Fd-3m LaRh2(111) on R-3m GaGeTe(0001) / r2SCAN+rVV10 / shortest distance across the interface: 2.51 Å / interface dipole Δ: -1.05 eV